DFT results

Q: What does HSE06 on r2SCAN geometries give for a struck In lattice atom in InGaAs2 (single 10.9 eV PKA trajectory in CuAu-ordered zinc blende, 144-atom cell, T = 0 K, struck atom bonded to 4 As, kicked about 3° off [111] and 2° from the nearest bond, line passing 0.1 Å from the As atom 2.6 Å ahead) (remark: not checked against measurements)?
A: The energy stored in the relaxed damage is 5.66 eV.

Q: What does r2SCAN+rVV10 give for one adsorbed Hf atom on an Ti(0001) substrate (remark: this method missed its lab check on metal adatoms)?
A: The adsorption energy from the free atom (negative if bound) is -5.297 eV.

Task: estimate the r2SCAN molecular dynamics result for the recoil ejection of Cl from the surface of Cl-substituted a-HfO2 that started with 6.7 OH per nm², with 1.7 Cl per nm² replacing OH (Cl sitting 2.32 Å below the top atom, 2-fold coordinated to substrate Hf, one run after a 6.859 eV kick straight out along the normal, lateral cell area 1.19 nm², 0 K) (remark: a learned potential made the glass).
Answer: force pulling the Cl back (at 71.74 fs) 0.74 eV/Å

Task: estimate the hybrid DFT (HSE06) result for B on Ga's site next to In on Ga's site in wurtzite GaN in P63mc (in its lowest form at each charge) (remark: not checked against measurements).
Answer: change in formation energy at a hydrostatic volume change of -1.5% (charge 0) -122 meV, change in formation energy at a hydrostatic volume change of +1.5% (charge 0) 116 meV, change in formation energy at -2% biaxial strain in the (001) plane (charge 0) -250 meV, change in formation energy at +2% biaxial strain in the (001) plane (charge 0) 211 meV, change in formation energy at -1% strain under uniaxial stress along [100] in the most favourable orientation (charge 0) -46 meV and change in formation energy at +1% strain under uniaxial stress along [100] in the most favourable orientation (charge 0) 28 meV

Task: estimate the LAK on r2SCAN geometries result for anatase TiO2 (I41/amd) doped with W on 3.12% of the Ti sites (9.1×10²⁰ cm⁻³) (periodic dopants in charge state q = 0, undoped lattice parameters from r2SCAN, w/o SOC) (remark: the same calculation in HSE06 missed its lab check).
Answer: calculated change in the band gap (undoped host with as many electrons in jellium) 0.083 eV, optical effective mass (undoped host with as many electrons in jellium) 1.14 m_e and unscreened plasma energy (undoped host with as many electrons in jellium) 1.49 eV

Task: estimate the r2SCAN with half a core hole result for an O atom (of a hydroxyl; neighbours Zn at 2.06 Å (which has 4 O), Zn at 2.07 Å (4 O), Zn at 2.12 Å (4 O); H at 0.972 Å; 0.97 Å from the defect) at interstitial H (charge +1; as a hydroxyl; nearest metals Zn at 2.3 Å, Zn at 2.4 Å, Zn at 2.5 Å, Zn at 2.8 Å and In at 3.3 Å) in a-InZnO (In:Zn = 1:3) (1 eV broadening applied, energy calibrant: measured ZnO peak) (remark: such values missed their lab check; a learned potential made the glass; includes a lasting rearrangement of the glass).
Answer: onset of the O K-edge absorption (where the cross-section reaches 0.25 Mb) 533.74 eV, centroid of the O K-edge absorption (over 528 to 548 eV) 539.94 eV, peak energy of the O K-edge absorption (1st of 3 peaks) 535.6 eV, peak energy of the O K-edge absorption (2nd of 3 peaks) 540.0 eV and peak energy of the O K-edge absorption (3rd of 3 peaks) 544.5 eV

Task: estimate the HSE06 (relaxed in HSE06) result for F on O's site in amorphous In-Ga-Zn oxide (In:Ga:Zn = 1:3:6) (mean over sites) (remark: a learned potential made the glass; not checked against measurements; some of the neutral vacancies are shallow in r2SCAN, and may ionise in a larger cell).
Answer: Fermi level, counted upwards from the conduction band minimum, at which the ion takes two electrons and parts into a neutral O vacancy and a distant ion (charge +1) 0.28 eV

Q: What does transition-state theory on r2SCAN+rVV10 give for the etch step (*Ge)2(*GeH)Ge(OH) + HF(g) + HF(g) → (*Ge)2(*GeH)GeF + HF(g) + H2O(g) (HF replacing OH, with a second HF as the proton's relay) on Ge(100)-2×1 with each dimer capped by one OH and one H and all OH aligned along one side of the row (Ge with initial-state bonds to O at 1.80 Å and to Ge at 2.44, 2.45 and 2.52 Å, 1.80 Å bond cleaving, in a 1.28 nm² cell) (remark: this method missed its lab check on barriers; the products lie above the transition state)?
A: The log10 of the rate constant of crossing the barrier in s⁻¹ (from the adsorbed state, 25 °C) is 1.9, the log10 of the rate constant of crossing the barrier in s⁻¹ (from the adsorbed state, 250 °C) is 6.8 and the log10 of the rate constant of crossing the barrier in s⁻¹ (from the adsorbed state, 600 °C) is 9.4.

Q: What does rev-vdW-DF2 give for the band of the Hf-Cl stretch of Cl bonded to Hf (one mode per cell) at the reacting site after the step HfCl4 → HfCl3* + Cl* on Ru(0001) + 1/4 ML O (hcp hollows, 2×2) (1.0 nm² surface cell) (remark: such values missed their lab check in r2SCAN+rVV10; the product may have lower forms)?
A: The harmonic wavenumber is 352 cm-1.

Task: estimate the harmonic transition-state theory on r2SCAN+rVV10//rev-vdW-DF2 result for the reaction Rh(C2H4)2(acac)* → Rh(C2H4)(acac)* + C2H4* on Rh(211) precovered with 11.2 H per nm² (1.78 nm² cell, acac: acetylacetonate) (remark: the same calculation in rev-vdW-DF2 missed its lab check on clean surfaces' barriers; DFT didn't follow the whole path; the slab's lower magnetic state isn't used; may be too fast, as any rise to the separated fragments isn't counted).
Answer: log10 of the forward rate constant in s⁻¹ (200 °C) 10.8, log10 of the forward rate constant in s⁻¹ (300 °C) 11.2, log10 of the forward rate constant in s⁻¹ (400 °C) 11.5 and log10 of the reaction probability per collision from the gas (300 °C, if the layer doesn't block it) 0.0

Q: What does HSE06//r2SCAN+rVV10 give for an individual Y atom on an uncovered AlN(10-10) substrate (remark: the same calculation in r2SCAN+rVV10 missed its lab check on barriers)?
A: The hopping diffusion barrier in the easiest direction is 0.673 eV and the hopping diffusion barrier in the second easiest direction is 2.577 eV.

Q: What does DFT (r2SCAN) give for a Ga atom (bonded to 4 O; 3.80 Å from the defect) at interstitial H (charge -1; as a hydroxyl; nearest metals In at 2.4 Å, In at 2.5 Å, In at 2.5 Å, In at 2.9 Å and Ga at 3.2 Å) in a-InGaO (In:Ga = 2:1) (remark: not checked against measurements; a learned potential made the glass; it may ionize in a larger cell; metals trap two of the electrons, and in HSE06 such forms are almost never as stable as charge +1; includes a lasting rearrangement of the glass; without the cell's charged background, about 0.2 eV higher per unit of positive charge; with the core hole its sign may differ)?
A: The initial-state Ga 1s binding-energy shift (relative to its element's mean in the defect-free film) is -0.11 eV and the initial-state Ga 1s binding-energy shift (relative to the same atom without the defect) is -0.09 eV.

Q: What does optB88-vdW//rev-vdW-DF2 give for the reaction NiCp(NO)* → Ni(cyclo[CCHCHCHCH])(NO)* + H* on Si-terminated NiSi2(111) precovered with 5.2 I per nm² (1.15 nm² cell) (remark: the same calculation in rev-vdW-DF2 missed its lab check on clean surfaces' barriers; it binds differently on the clean surface)?
A: The energy of the transition state less that on the clean surface, both relative to the gas is 0.91 eV.

Task: estimate the DFT (r2SCAN) result for Si on In's site next to Si on In's site in bixbyite In2O3 in Ia-3 (charge +2, C1 symmetry, local vibrational mode: the highest of 8 found about its light atoms, mainly a stretch of O-Si) (remark: further local modes may be missing).
Answer: share of the mode's kinetic energy (on an O 1.66 Å from the defect's Si) 0.61, share of the mode's kinetic energy (on the defect's Si with the shorter distance to its nearest O) 0.22, share of the mode's kinetic energy (on the defect's Si with the longer distance to its nearest O) 0.04, share of the mode's kinetic energy (on an O 1.67 Å from the defect's Si) 0.04, share of the mode's kinetic energy (on an O 1.69 Å from the defect's Si) 0.04 and angle of the motion from a ⟨111⟩ direction (for the defect's Si with the shorter distance to its nearest O) 23 degrees

Q: What does PBE0-D3(BJ)//ωB97X-D3(BJ) give for the gas-phase abstraction Cu(Me-amd) + Cl → Cu(CH3NC(CH3)NCH2) + HCl (Me-amd: N,N'-dimethylacetamidinate) (remark: the same calculation in ωB97M-V missed its lab check on activation energies; the saddle lies below the separated products)?
A: The activation enthalpy at 298 K (from separated reactants, doublet path) is -149.6 kJ/mol.

Q: What does DFT (r2SCAN) give for rock-salt Al0.67Sc0.33N co-doped with 8.33 at.% Zn and 8.33 at.% Ti (cation basis) (zero external stress, random alloy modelled by one Al24Sc16Ti4Zn4N48 SQS) (remark: not checked against measurements)?
A: The lattice constant a is 4.257 Å.